Computed values

compound, symmetry, case, functional, result
Au4Ag, C2/m, +0.5% uniaxial strain along [010], EAM (force field), "energy relative to the unstrained cell 0.114 meV/atom; uniaxial stress, positive in tension 0.429 GPa"
orthorhombic ordered Ge0.3Si0.7, "Imm2, orthorhombic", +3% isotropic strain within the (001) plane, HSE06@PBE, theoretical smallest direct gap 1.063 eV
cubic CsGeBr3, "Pm-3m, cubic", -, PBEsol, theoretical band gap 0.34 eV
BaSrZr2O6, R3m, -, PBEsol, formation energy -3.39 eV per atom